TiN(100) (clean surface), bis(acetylacetonato)dioxomolybdenum adsorbed on a full inhibitor layer of butanethiol (bound by BuSH → C4H9S* + ½ H2; 5.6 per nm²), less one molecule per cell,, surface cell area 1.78 nm² by transition-state theory on optB88-vdW//r²SCAN+rVV10 (remark: not checked against measurements; its electronic state is in doubt; the reference layer relaxed to a lower form; with estimated vibrations) → log10 of the rate constant of molecular desorption in s⁻¹ (150 °C) 9.7, log10 of the rate constant of molecular desorption in s⁻¹ (250 °C) 11.4, log10 of the rate constant of molecular desorption in s⁻¹ (350 °C) 12.5